Simulation summary

At the r2SCAN meta-GGA level, ordered Sr<sub>0.2</sub>Ca<sub>0.8</sub>S (space group C2/m) (600 K) shows a κ<sub>L</sub>,a of 4.0 W m⁻¹ K⁻¹, a lattice thermal conductivity along [010] of 5.3 W m⁻¹ K⁻¹ and a c-axis phonon thermal conductivity k<sub>ph</sub> of 3.9 W m⁻¹ K⁻¹.

According to r2SCAN meta-GGA, RbLiO (space group Pnma) (at 300 K) has a κ<sub>L</sub>,a of 1.2 W m⁻¹ K⁻¹, a lattice thermal conductivity along [010] of 5.6 W m⁻¹ K⁻¹ and a c-axis phonon thermal conductivity k<sub>ph</sub> of 0.73 W m⁻¹ K⁻¹.

At the r2SCAN meta-GGA level, Be1 La3 S7 V1 (space group P6<sub>3</sub>) (600 K) shows a κ<sub>L</sub>,a of 0.77 W m⁻¹ K⁻¹, a lattice thermal conductivity along [010] of 0.77 W m⁻¹ K⁻¹ and a c-axis phonon thermal conductivity k<sub>ph</sub> of 1.4 W m⁻¹ K⁻¹.

At the r2SCAN meta-GGA level, LiSi2B (space group P42/nmc) (at 600 K) shows a κ<sub>L</sub>,a of 6.5 W m⁻¹ K⁻¹, a lattice thermal conductivity along [010] of 6.5 W m⁻¹ K⁻¹ and a c-axis phonon thermal conductivity k<sub>ph</sub> of 6.5 W m⁻¹ K⁻¹.

At the r2SCAN meta-GGA level, BaAuO2 (space group C2/m) (at 300 K) shows a κ<sub>L</sub>,a of 5.1 W m⁻¹ K⁻¹, a lattice thermal conductivity along [010] of 2.5 W m⁻¹ K⁻¹ and a c-axis phonon thermal conductivity k<sub>ph</sub> of 2.8 W m⁻¹ K⁻¹.

At the r²SCAN+rVV10 level, Mg1 P1 Rb1 (space group P4/nmm) (600 K) shows a phonon thermal conductivity of 1.9 W m⁻¹ K⁻¹, an isotopically pure κ<sub>ph</sub> of 1.9 W m⁻¹ K⁻¹, a lattice thermal conductivity at a crystallite size of 100 nm of 1.6 W m⁻¹ K⁻¹, a phononic thermal diffusivity of 1.2 mm²/s, a constant-volume heat capacity of 1.55 MJ/(m³ K) and a C<sub>v</sub>-weighted anharmonic phonon linewidth as % of frequency of 3.8.

According to r2SCAN meta-GGA, CaIn2S4 (space group Cccm) (at 300 K) has a κ<sub>L</sub>,a of 2.4 W m⁻¹ K⁻¹, a lattice thermal conductivity along [010] of 0.99 W m⁻¹ K⁻¹ and a c-axis phonon thermal conductivity k<sub>ph</sub> of 1.1 W m⁻¹ K⁻¹.

According to r²SCAN+U, Ba4 Mn3 O12 Zr1 (space group R-3m) (300 K) has a phonon thermal conductivity of 5.4 W m⁻¹ K⁻¹, an isotopically pure κ<sub>ph</sub> of 5.5 W m⁻¹ K⁻¹, a lattice thermal conductivity at a crystallite size of 100 nm of 3.8 W m⁻¹ K⁻¹, a phononic thermal diffusivity of 2.2 mm²/s, a constant-volume heat capacity of 2.45 MJ/(m³ K) and a C<sub>v</sub>-weighted anharmonic phonon linewidth as % of frequency of 1.4.

According to r²SCAN+rVV10, LaSe2 (space group P21/c) (at 600 K) has a κ<sub>L</sub>,a of 1.4 W m⁻¹ K⁻¹, a lattice thermal conductivity along [010] of 1.4 W m⁻¹ K⁻¹ and a c-axis phonon thermal conductivity k<sub>ph</sub> of 1.3 W m⁻¹ K⁻¹.

At the r2SCAN meta-GGA level, Fe2 K1 Se3 (space group Cmcm) (300 K) shows a phonon thermal conductivity of 0.58 W m⁻¹ K⁻¹, an isotopically pure κ<sub>ph</sub> of 0.59 W m⁻¹ K⁻¹, a lattice thermal conductivity at a crystallite size of 100 nm of 0.55 W m⁻¹ K⁻¹, a phononic thermal diffusivity of 0.38 mm²/s, a constant-volume heat capacity of 1.51 MJ/(m³ K) and a C<sub>v</sub>-weighted anharmonic phonon linewidth as % of frequency of 8.0.

According to r²SCAN+U, Co1 F6 Pd1 (space group R-3) (600 K) has a κ<sub>L</sub>,a of 4.4 W m⁻¹ K⁻¹, a lattice thermal conductivity along [010] of 4.4 W m⁻¹ K⁻¹ and a c-axis phonon thermal conductivity k<sub>ph</sub> of 6.3 W m⁻¹ K⁻¹.

According to r2SCAN meta-GGA, B2 Cu1 O6 Pb2 (space group P2<sub>1</sub>/c) (300 K) has a κ<sub>L</sub>,a of 1.7 W m⁻¹ K⁻¹, a lattice thermal conductivity along [010] of 1.5 W m⁻¹ K⁻¹ and a c-axis phonon thermal conductivity k<sub>ph</sub> of 1.5 W m⁻¹ K⁻¹.

At the r2SCAN meta-GGA level, Ba2 F2 Ge1 S3 (space group Pnma) (600 K) shows a κ<sub>L</sub>,a of 1.8 W m⁻¹ K⁻¹, a lattice thermal conductivity along [010] of 1.3 W m⁻¹ K⁻¹ and a c-axis phonon thermal conductivity k<sub>ph</sub> of 1.2 W m⁻¹ K⁻¹.

According to r2SCAN meta-GGA, RbErO2 (space group R-3m) (at 600 K) has a phonon thermal conductivity of 3.9 W m⁻¹ K⁻¹, an isotopically pure κ<sub>ph</sub> of 3.9 W m⁻¹ K⁻¹, a lattice thermal conductivity at a crystallite size of 100 nm of 3.3 W m⁻¹ K⁻¹, a phononic thermal diffusivity of 1.6 mm²/s, a constant-volume heat capacity of 2.41 MJ/(m³ K) and a C<sub>v</sub>-weighted anharmonic phonon linewidth as % of frequency of 4.1.

At the r2SCAN meta-GGA level, apatite-type barium chlorovanadate (300 K) shows a κ<sub>L</sub>,a of 1.1 W m⁻¹ K⁻¹, a lattice thermal conductivity along [010] of 1.1 W m⁻¹ K⁻¹ and a c-axis phonon thermal conductivity k<sub>ph</sub> of 1.4 W m⁻¹ K⁻¹.

According to r²SCAN+rVV10, LuOBr (lutetium oxybromide) (space group P4/nmm) (300 K) has a phonon thermal conductivity of 5.4 W m⁻¹ K⁻¹, an isotopically pure κ<sub>ph</sub> of 5.4 W m⁻¹ K⁻¹, a lattice thermal conductivity at a crystallite size of 100 nm of 4.4 W m⁻¹ K⁻¹, a phononic thermal diffusivity of 2.9 mm²/s, a constant-volume heat capacity of 1.84 MJ/(m³ K) and a C<sub>v</sub>-weighted anharmonic phonon linewidth as % of frequency of 1.9.